Simulation summary

* Ga3RhSc3Si2 (space group P-62m): r²SCAN ΔHf -0.8 eV atom⁻¹
* IrRhZnAl (space group F-43m), (110) surface, 4.2 Å film: r²SCAN vacuum work function 4.9 eV